First-principles data

HSE06 on r2SCAN+rVV10 geometries predicts that vacancy-compensated Sr-doped Pca2₁ HfO2, Sr on 3.12% of cation sites and vacancies on 1.56% of O sites (film orientation (111), +2% biaxial strain, single quasi-random Hf31SrO63 supercell, lowest unconstrained path located for switching 32 formula units) (remark: not checked against measurements; the path passes a structure below both polar states) has a ferroelectric switching barrier of 38.5 meV per formula unit.
HSE06 on r2SCAN+rVV10 geometries predicts that La,Ce-codoped polar orthorhombic (Pca2_1) ZrO2 with La on 6.25% and Ce on 3.12% of the cation sites and compensating vacancies on 1.56% of the O sites (0 GPa, one Zr29La2CeO63 quasirandom supercell, spatially uniform +P to −P switching, cross-plane oxygen motion through Pbcm) (remark: not checked against measurements) has a ferroelectric switching barrier of 150.4 meV per formula unit.
r2SCAN+rVV10 gives polar orthorhombic (Pca21) ZrO2 with Y on 6.25% of the cation sites and compensating vacancies on 1.56% of the O sites, with the dopants filling adjacent cation planes in turn, normal to the polar phase's b axis (crossing pathway (O through the cation planes, via Pbcm), uniform ferroelectric switching in a Zr30Y2O63 supercell at zero stress) (remark: not checked against measurements) a ferroelectric switching barrier of 133.1 meV per formula unit, an energy offset of the reversed-polarization state from the starting state, without dopant migration of -0.1 meV per formula unit and a Ps along c (ΔP/2) of 66.4 μC cm⁻².
r2SCAN+rVV10 predicts that polar orthorhombic (Pca21) HfO2 ((001) film at +3% biaxial strain, uniform polarization reversal with oxygen crossing the cation planes, through Pbcm) (remark: not checked against measurements) has a ferroelectric switching barrier of 172.9 meV per formula unit and a Ps along c (ΔP/2) of 73.7 μC cm⁻².
r²SCAN gives Mo-substituted orthorhombic Pca2_1 HfO2 (Mo on 12.5% of cation sites) compensated by vacancies on 6.25% of cation sites (zero stress, single Hf26Mo4O64 SQS, lowest-energy unconstrained switching path found, 32 f.u. reversed) (remark: not checked against measurements; the path passes a structure below both polar states; the saddle is unconfirmed) a ferroelectric switching barrier of 8.8 meV per formula unit.
HSE06 on r2SCAN+rVV10 geometries gives w-GaN ((0001) film, equibiaxial strain -3%, lowest known unconstrained path from this search for polarization switching in 48 f.u.) (remark: not checked against measurements) a ferroelectric switching barrier of 137.2 meV per formula unit.
HSE06 on r2SCAN+rVV10 geometries predicts that germanium-doped Hf0.5Zr0.5O2 in the polar Pca2_1 phase, Ge on 6.25% of cation sites (film orientation (001), -1% biaxial strain, single quasi-random Hf15Zr15Ge2O64 supercell, lowest unconstrained path located for switching 32 formula units) (remark: not checked against measurements) has a ferroelectric switching barrier of 16.1 meV per formula unit.
LDA gives polar orthorhombic (Pca21) HfO2 with Y on 6.25% of the cation sites and compensating vacancies on 1.56% of the O sites, with the dopants filling adjacent cation planes in turn, normal to the polar phase's b axis (crossing pathway (O through the cation planes, via Pbcm), uniform ferroelectric switching in a Hf30Y2O63 supercell at zero stress) (remark: not checked against measurements) a ferroelectric switching barrier of 163.9 meV per formula unit, an energy offset of the reversed-polarization state from the starting state, without dopant migration of -0.2 meV per formula unit and a Ps along c (ΔP/2) of 66.5 μC cm⁻².
r2SCAN+rVV10 gives w-Al0.75Sc0.25N:Ga with Ga at 16.7% of cation sites (film orientation (0001), +3% biaxial strain, single quasi-random Al28Sc12Ga8N48 supercell, lowest unconstrained path located for switching 48 formula units) (remark: not checked against measurements) a ferroelectric switching barrier of 59.8 meV per formula unit.
HSE06 on r2SCAN+rVV10 geometries predicts that vacancy-compensated Y-doped Pca2₁ Hf0.5Zr0.5O2, Y on 6.25% of cation sites and vacancies on 1.56% of O sites ((111)-oriented film at +2% epitaxial strain, biaxial, one Hf15Zr15Y2O63 special quasirandom structure, uniform switching through the t-phase) (remark: not checked against measurements) has a ferroelectric switching barrier of 33.4 meV per formula unit.
PBEsol predicts that w-AlN:Sc with Sc at 16.7% of cation sites (film orientation (0001), 0% biaxial strain, single quasi-random Al40Sc8N48 supercell, lowest unconstrained path located for switching 48 formula units) (remark: not checked against measurements) has a ferroelectric switching barrier of 75.0 meV per formula unit.
r2SCAN+rVV10 predicts that vacancy-compensated Sr-doped Pca2₁ ZrO2, Sr on 3.12% of cation sites and vacancies on 1.56% of O sites (film orientation (001), -3% biaxial strain, single quasi-random Zr31SrO63 supercell, lowest unconstrained path located for switching 32 formula units) (remark: not checked against measurements; the path passes a structure below both polar states) has a ferroelectric switching barrier of 21.2 meV per formula unit.
r2SCAN+rVV10 predicts that w-AlN:Sc with Sc at 25% of cation sites (film orientation (0001), +2% biaxial strain, single quasi-random Al36Sc12N48 supercell, lowest unconstrained path located for switching 48 formula units) (remark: not checked against measurements) has a ferroelectric switching barrier of 64.4 meV per formula unit.
r²SCAN gives vacancy-compensated Sc-doped Pca2₁ Hf0.5Zr0.5O2, Sc on 6.25% of cation sites and vacancies on 1.56% of O sites (film orientation (111), -3% biaxial strain, single quasi-random Hf15Zr15Sc2O63 supercell, lowest unconstrained path located for switching 32 formula units) (remark: not checked against measurements; the path passes a structure below both polar states; its saddle is one of uniform reversal) a ferroelectric switching barrier of 14.9 meV per formula unit.
LDA predicts that cerium-doped HfO2 in the polar Pca2_1 phase, Ce on 6.25% of cation sites (film orientation (001), +2% biaxial strain, single quasi-random Hf30Ce2O64 supercell, lowest unconstrained path located for switching 32 formula units) (remark: not checked against measurements; the path passes a structure below both polar states; its saddle is one of uniform reversal) has a ferroelectric switching barrier of 22.7 meV per formula unit.
LDA predicts that w-AlN:Sc with Sc at 41.7% of cation sites (film orientation (0001), -3% biaxial strain, single quasi-random Al28Sc20N48 supercell, lowest unconstrained path located for switching 48 formula units) (remark: not checked against measurements) has a ferroelectric switching barrier of 70.6 meV per formula unit.
PBEsol gives vacancy-compensated Mg-doped Pca2₁ ZrO2, Mg on 3.12% of cation sites and vacancies on 1.56% of O sites (0 GPa, one Zr31MgO63 quasirandom supercell, spatially uniform +P to −P switching, cross-plane oxygen motion through Pbcm) (remark: not checked against measurements) a ferroelectric switching barrier of 129.3 meV per formula unit, an energy offset of the reversed-polarization state from the starting state, without dopant migration of 0.0 meV per formula unit and a Ps along c (ΔP/2) of 65.4 μC cm⁻².
r2SCAN+rVV10 predicts that wurtzite GaN with 12.5% Sr and 12.5% Ti on the cation sublattice (cell relaxed to zero stress, single Ga36Sr6Ti6N48 SQS, all units switched together via the layered hexagonal phase) (remark: not checked against measurements) has a ferroelectric switching barrier of 351.8 meV per formula unit, an energy offset of the reversed-polarization state from the starting state, without dopant migration of -2.7 meV per formula unit and a Ps along c (ΔP/2) of 123.3 μC cm⁻².
PBEsol gives w-Al0.67Sc0.33N:Ga with Ga at 16.7% of cation sites (cell relaxed to zero stress, single Al24Sc16Ga8N48 SQS, all units switched together via the layered hexagonal phase) (remark: not checked against measurements) a ferroelectric switching barrier of 89.8 meV per formula unit and an energy offset of the reversed-polarization state from the starting state, without dopant migration of 1.9 meV per formula unit.
r2SCAN+rVV10 gives La,Gd-codoped polar orthorhombic (Pca2_1) HfO2 with La on 6.25% and Gd on 6.25% of the cation sites and compensating vacancies on 3.12% of the O sites (at zero stress, one Hf28La2Gd2O62 SQS realization, spatially uniform switching, roles of polar and spacer layers exchanged) (remark: not checked against measurements; includes an atom's hop to another site) a ferroelectric switching barrier of 64.5 meV per formula unit, an energy offset of the reversed-polarization state from the starting state, without dopant migration of 40.6 meV per formula unit and a Ps along c (ΔP/2) of 44.0 μC cm⁻².
LDA predicts that polar orthorhombic (Pca21) ZrO2 with Al on 3.12% of the cation sites, Gd on 3.12% of the cation sites and compensating vacancies on 1.56% of the O sites (stress-free, one quasi-random Zr30AlGdO63 cell, lowest unconstrained path found for polarization reversal in 32 formula units) (remark: not checked against measurements) has a ferroelectric switching barrier of 10.5 meV per formula unit.
r2SCAN+rVV10 predicts that vacancy-compensated Mg-doped Pca2₁ HfO2, Mg on 3.12% of cation sites and vacancies on 1.56% of O sites ((111) thin film, in-plane biaxial strain +1%, one Hf31MgO63 quasirandom supercell, homogeneous ferroelectric switching along the polar/spacer layer-exchange path) (remark: not checked against measurements; another path to the same state is lower) has a ferroelectric switching barrier of 79.5 meV per formula unit.
PBEsol gives vacancy-compensated Yb-doped Pca2₁ Hf0.5Zr0.5O2, Yb on 12.5% of cation sites and vacancies on 3.12% of O sites (zero stress, single Hf14Zr14Yb4O62 SQS, lowest-energy unconstrained switching path found, 32 f.u. reversed) (remark: not checked against measurements) a ferroelectric switching barrier of 37.6 meV per formula unit.
r²SCAN gives wurtzite Ga0.75Sc0.25N with In on 2.08% of the cation sites (stress-free, one quasi-random Ga35Sc12InN48 cell, uniform polarization reversal through the layered hexagonal structure) (remark: not checked against measurements) a ferroelectric switching barrier of 278.6 meV per formula unit, an energy offset of the reversed-polarization state from the starting state, without dopant migration of 3.7 meV per formula unit and a Ps along c (ΔP/2) of 120.9 μC cm⁻².
HSE06 on r2SCAN+rVV10 geometries predicts that w-GaN:B with B at 8.33% of cation sites (film orientation (0001), 0% biaxial strain, single quasi-random Ga44B4N48 supercell, lowest unconstrained path located for switching 48 formula units) (remark: not checked against measurements) has a ferroelectric switching barrier of 107.0 meV per formula unit.
r2SCAN+rVV10 gives vacancy-compensated Zn-doped Pca2₁ ZrO2, Zn on 3.12% of cation sites and vacancies on 1.56% of O sites (zero stress, single Zr31ZnO63 SQS, lowest-energy unconstrained switching path found, 32 f.u. reversed) (remark: not checked against measurements) a ferroelectric switching barrier of 24.8 meV per formula unit.
r2SCAN+rVV10 gives vacancy-compensated Ca-doped Pca2₁ HfO2, Ca on 3.12% of cation sites and vacancies on 1.56% of O sites (ε = +1% (biaxial), (001) film, Hf31CaO63 SQS supercell, uniform P reversal, oxygen moving across the cation planes via a Pbcm structure) (remark: not checked against measurements) a ferroelectric switching barrier of 167.5 meV per formula unit, an energy offset of the reversed-polarization state from the starting state, without dopant migration of -0.1 meV per formula unit and a Ps along c (ΔP/2) of 67.5 μC cm⁻².
r2SCAN+rVV10 gives w-Al0.75Sc0.25N:La with La at 16.7% of cation sites (film orientation (0001), biaxial strain 0%, one Al28Sc12La8N48 SQS, switching path: uniform, via layered hexagonal) (remark: not checked against measurements) a ferroelectric switching barrier of 307.1 meV per formula unit, an energy offset of the reversed-polarization state from the starting state, without dopant migration of -7.7 meV per formula unit and a Ps along c (ΔP/2) of 104.1 μC cm⁻².
PBEsol predicts that wurtzite GaN with 16.7% Ca and 16.7% Ti on the cation sublattice (cell relaxed to zero stress, single Ga32Ca8Ti8N48 SQS, all units switched together via the layered hexagonal phase) (remark: not checked against measurements) has a ferroelectric switching barrier of 246.2 meV per formula unit, an energy offset of the reversed-polarization state from the starting state, without dopant migration of 0.3 meV per formula unit and a Ps along c (ΔP/2) of 120.5 μC cm⁻².
HSE06 on r2SCAN+rVV10 geometries gives vacancy-compensated Zn-doped wurtzite GaN (Zn on 18.8% of cation sites, vacancies on 6.25% of N sites) (cell relaxed to zero stress, single Ga39Zn9N45 SQS, all units switched together via the layered hexagonal phase) (remark: not checked against measurements) a ferroelectric switching barrier of 359.5 meV per formula unit.
PBEsol predicts that FE o-phase HfO2 (Pca2_1) containing substitutional Y (12.5% of cations, filling adjacent bc cation planes in turn) and compensating O vacancies (3.12% of O sites) (mechanically free Hf28Y4O62 cell, single-domain switching, spacer layers turning polar and polar layers nonpolar) (remark: not checked against measurements) has a ferroelectric switching barrier of 60.0 meV per formula unit, an energy offset of the reversed-polarization state from the starting state, without dopant migration of 38.5 meV per formula unit and a Ps along c (ΔP/2) of 44.7 μC cm⁻².
LDA predicts that o-ZrO2 (Pca2₁, polar) (stress-free, uniform polarization reversal through the tetragonal structure) (remark: not checked against measurements) has a ferroelectric switching barrier of 39.0 meV per formula unit.